Calculated properties

According to HSE06-D3(BJ)//r²SCAN+rVV10, a neutral Si atom on C's site in C(111):H diamond (in-plane supercell area 0.88 nm²) (remark: r2SCAN+rVV10 missed its lab check) has a layer-8-to-surface segregation energy, negative if favored of -1.52 eV, a segregation energy to the second atomic layer, referenced to the eighth layer (negative if favorable) of -1.25 eV, a segregation energy from the eighth atomic layer to the third atomic layer (negative if favourable) of -0.47 eV and a ΔE_seg from layer 8 to layer 4 (negative values favour segregation) of -0.08 eV.